Within WC, Ga3NAs2 [P3m1] (at 6 GPa) is found to have an electronic density of states near the Fermi level (within about 0.2 eV) of 0.091 states/eV per atom.

orthorhombic IrPd5Mo2 [Amm2, No. 38] was studied in DFT (PBEsol), where its electronic density of states near the Fermi level (within about 0.2 eV) equals 0.782 states/eV per atom.

orthorhombic MnBa2O3 [Immm, No. 71] was studied in DFT-LDA, where its electronic density of states near the Fermi level (within about 0.2 eV) equals 0.210 states/eV per atom, its spin polarisation in the vicinity of the Fermi level equals -28.27 % and its maximum local spin moment equals 3.121 Bohr magnetons.

YScAg [I4mm] was studied in DFT (PBEsol), where its electronic density of states near the Fermi level (within about 0.2 eV) equals 1.737 states/eV per atom, its average Fermi velocity equals 1.884 10⁵ m/s, its polycrystalline shear modulus in the Voigt-Reuss-Hill approximation equals 25.43 GPa, its E_VRH equals 67.37 GPa, its elastic stiffness c11 equals 83.41 GPa and its elastic stiffness c12 equals 51.53 GPa.